1. (112̄0)-oriented Be₃CdS₃Se surface (R3m), 3.6 Å film: r²SCAN specific surface energy 0.2 J m⁻²
2. (112̄0)-oriented O3-type NaCrS₂ surface, 7.1 Å film: BLYP ionization potential 3.8 eV
3. GaAlO₃ (R3̄), neutral interstitial Al (Alᵢ), 40-atom cell, from the pure elements: PBEsol ΔE_f 5.3 eV
4. NiIr (P4/mmm): SevenNet-l3i5 (machine-learned potential) (remark: doubtful: the cell and its end members may not have kept one structure) alloy formation energy referenced to the Fm3̄m phases of iridium and nickel 68.45 meV/atom
5. HfPtS₂Se₂ (Pm): r2SCAN+D3(BJ) theoretical direct gap E_g,dir 0.974 eV
6. VRu2Fe (Fm-3m): r²SCAN D(E) averaged from about 0.4 eV below to about 0.4 eV above E_F 0.524 states/eV per atom, spin polarisation of the electronic states near the Fermi level -18.72 %, maximum atom-resolved spin moment 3.301 μB
7. ordered WS₁.₅Se₀.₅ (P3m1), Bi on the W site (Bi_W) (next to 3 S and 3 Se), 1 in 8: rSCAN theoretical electronic gap between occupied and empty levels 0.000 eV
8. Pb₂SnSSe₂ (P3m1): PET-MAD-S 1.6 (machine-learned potential) formation energy -0.6 eV/atom
9. (112̄0)-oriented ordered GaP₀.₈As₀.₂ surface (R3m), 5.9 Å film: r²SCAN conduction band minimum below the vacuum level 4.9 eV
10. ordered SnS₁.₅Te₀.₅ (P3m1): LDA D(E) averaged from about 0.4 eV below to about 0.4 eV above E_F 0.276 states/eV per atom
11. fluorite-type CoSi2 (Fm-3m): PBEsol D(E) averaged from about 0.4 eV below to about 0.4 eV above E_F 0.366 states/eV per atom
12. ordered In₀.₅Ga₀.₅S₀.₅Se₀.₅ (R3m), 2D form, 2 layers: PBE+D3(BJ) mean NN distance 2.513 Å, thickness between the outermost atoms 13.07 Å, mean interlayer d-spacing 8.029 Å